First-principles data

compound; symmetry; method; direction-averaged CLTE (PBEsol, full QHA, T = 300 K) [10⁻⁶/K]
hexagonal elpasolite Cs₂NaAlF₆; -; PBEsol, fully quasi-harmonic; 42.7
RhNbO₄; Imma; PBEsol, fully quasi-harmonic; 2.9